DFT results

According to PBEsol, a neutral S vacancy (next to 2 Hf and 1 Sn) in a sheet of Hf3SnSe2S6 (36-atom cell, from the pure elements) has a defect formation energy of 1.48 eV.
At the PBEsol level, O<sub>i</sub><sup>×</sup> in MgTiTa<sub>2</sub>O<sub>8</sub> [P2, No. 3] (24-atom cell, from the pure elements) shows a defect formation energy of 1.71 eV.
At the PBEsol level, Vac<sub>Mg</sub><sup>×</sup> in SrMgSe<sub>2</sub> [R-3m, No. 166] (under -1.5% of biaxial strain in the (0001) plane ({111} on the underlying cubic axes), 28-atom cell, from the pure elements) shows a defect formation energy of 4.97 eV.
At the PBEsol level, a neutral Ca vacancy in anhydrite (CaSO4) [Cmcm] (48-atom cell, from the pure elements) shows a defect formation energy of 11.14 eV.
At the LDA level, a neutral C-on-Si antisite (3-fold site) in Si2CGe [P3m1] (36-atom cell, from the pure elements) shows a defect formation energy of 4.76 eV.
At the r²SCAN level, B<sub>i</sub><sup>×</sup> in SnGe [P-3m1, No. 164] (36-atom cell, Ge-rich) (remark: doubtful: it includes the strain energy of another functional's geometry) shows a defect formation energy of 0.95 eV.
At the PBEsol level, a neutral P-on-Ga antisite in zinc-blende GaP [F-43m] (32-atom cell, P-rich) shows a defect formation energy of 1.92 eV.
According to LDA, Vac<sub>O</sub><sup>×</sup> (next to 6 Mg) in MgCdZnO<sub>3</sub> [P-3m1, No. 164] (48-atom cell, from the pure elements) (remark: doubtful: it includes the strain energy of another functional's geometry) has a defect formation energy of 6.49 eV.
According to r²SCAN, Sb<sub>Se</sub><sup>×</sup> (next to 3 In and 3 Sb) in a sheet of InSbSe<sub>3</sub> (35-atom cell, from the pure elements) has a defect formation energy of 1.61 eV.
According to PBE+D3, Al<sub>i</sub><sup>×</sup> in aluminum nitride (36-atom cell, Al-rich) (remark: doubtful: it includes the strain energy of another functional's geometry) has a defect formation energy of 9.54 eV.
According to PBEsol, Vac<sub>O</sub><sup>×</sup> (3-fold site) in monoclinic silver carbonate (36-atom cell, from the pure elements) has a defect formation energy of 3.79 eV.
According to PBEsol, Vac<sub>Si</sub><sup>×</sup> in Hf<sub>2</sub>Si<sub>2</sub>PI [P4mm, No. 99] (24-atom cell, from the pure elements) has a defect formation energy of 2.36 eV.
At the rev-vdW-DF2 level, a neutral Pt-on-S antisite (next to 1 Pt and 2 Sn) in SnPtS2Se2 [Pm] (24-atom cell, from the pure elements) (remark: doubtful: the cell, or its vacuum, may be too small for this result) shows a defect formation energy of 0.90 eV.
At the PET-OMAD-S (machine-learned potential) level, H<sub>i</sub><sup>×</sup> in ZnCd<sub>3</sub>Te<sub>4</sub> [P-43m, No. 215] (32-atom cell, from the pure elements) shows a defect formation energy of 1.21 eV.
According to r²SCAN, a neutral Sn vacancy (4-fold site) in ZrTiPt2Sn2 [R3m] (24-atom cell, from the pure elements) has a defect formation energy of 4.25 eV.
According to MS2, Al<sub>As</sub><sup>×</sup> in aluminum arsenide (32-atom cell, As-rich) (remark: doubtful: it includes the strain energy of another functional's geometry) has a defect formation energy of 5.13 eV.
At the PBE level, Vac<sub>Ge</sub><sup>×</sup> (site 2 of 2) in HfZrGe<sub>2</sub>O<sub>8</sub> [I-4, No. 82] (24-atom cell, from the pure elements) (remark: doubtful: it includes the strain energy of another functional's geometry) shows a defect formation energy of 10.13 eV.
At the PBE level, a neutral Ge vacancy (site 2 of 3) in Ge3Si2C3 [P3m1] (32-atom cell, from the pure elements) shows a defect formation energy of -2.04 eV.
According to PBE+D3(BJ), Vac<sub>S</sub><sup>×</sup> in 2H-tantalum disulfide (24-atom cell, S-rich) has a defect formation energy of 2.95 eV.
At the PBE level, a neutral Nb vacancy in SrBaNb2O6 [Fm-3m] (30-atom cell, from the pure elements) shows a defect formation energy of 2.62 eV.
At the r²SCAN+D3(BJ) level, Ge<sub>i</sub><sup>×</sup> in Sn<sub>3</sub>GeS<sub>4</sub>Se<sub>4</sub> [P-3m1, No. 164] (36-atom cell, from the pure elements) shows a defect formation energy of 1.13 eV.
According to r²SCAN, a neutral Al vacancy in AlTaO4 [C2/m] (36-atom cell, from the pure elements) has a defect formation energy of 13.75 eV.
At the SevenNet-0+D3(BJ) (machine-learned potential) level, a neutral S-on-Se antisite in Ga4SeS3 [Imm2] (32-atom cell, from the pure elements) shows a defect formation energy of -0.30 eV.
According to PBE, a neutral Al vacancy (11-fold site) in Sr5Al9 [R-3m] (28-atom cell, Sr-rich) has a defect formation energy of 1.10 eV.
At the rev-vdW-DF2 level, Vac<sub>Te</sub><sup>×</sup> (next to 3 Sb) in ScGe<sub>2</sub>SbTe<sub>5</sub> [P3m1, No. 156] (36-atom cell, from the pure elements) (remark: doubtful) shows a defect formation energy of 1.70 eV.
At the r²SCAN level, Vac<sub>Mg</sub><sup>×</sup> (site 1 of 2) in Mg<sub>2</sub>BiSb<sub>3</sub>O<sub>12</sub> [Cmm2, No. 35] (36-atom cell, from the pure elements) shows a defect formation energy of 10.69 eV.
According to LDA, Sc<sub>Al</sub><sup>×</sup> in ScAl<sub>2</sub>N<sub>3</sub> [Immm, No. 71] (30-atom cell, from the pure elements) (remark: doubtful: it includes the strain energy of another functional's geometry) has a defect formation energy of -1.25 eV.
At the r²SCAN level, Vac<sub>Th</sub><sup>×</sup> in ThSbTe [P4/nmm, No. 129] (24-atom cell, from the pure elements) shows a defect formation energy of 1.97 eV.
At the PBE+rVV10L level, a neutral Li interstitial in InAl3O6 [R3] (40-atom cell, from the pure elements) (remark: doubtful: it includes the strain energy of another functional's geometry) shows a defect formation energy of 1.14 eV.
According to PBE, Vac<sub>O</sub><sup>×</sup> (next to 2 Hf) in Ba<sub>2</sub>HfZrO<sub>6</sub> [P4/mmm, No. 123] (30-atom cell, from the pure elements) (remark: doubtful: it includes the strain energy of another functional's geometry) has a defect formation energy of 6.73 eV.
At the PBE+D3(BJ) level, Vac<sub>Sr</sub><sup>×</sup> in SrAu<sub>2</sub>O<sub>4</sub> [I4<sub>1</sub>/a, No. 88] (28-atom cell, from the pure elements) (remark: doubtful: it includes the strain energy of another functional's geometry) shows a defect formation energy of 10.81 eV.
According to optB88-vdW, Vac<sub>C</sub><sup>×</sup> (next to 3 Nb and 3 Ta) in Ta<sub>2</sub>NbC<sub>3</sub> [P-3m1, No. 164] (24-atom cell, from the pure elements) (remark: doubtful: it includes the strain energy of another functional's geometry) has a defect formation energy of 0.85 eV.